CaP2O4H4 (C2/c, monoclinic), neutral vacancy on the phosphorus sublattice, 44-atom cell by HSE06+D3(BJ) (remark: doubtful) => computed widest gap near the Fermi level 2.822 eV